Computed values

## trigonal barium hafnium tin oxide (Ba6HfSn5O18) in P-3m1, No. 164
HSE06 hybrid DFT results
total magnetic moment per atom: 0.00 μ_B/atom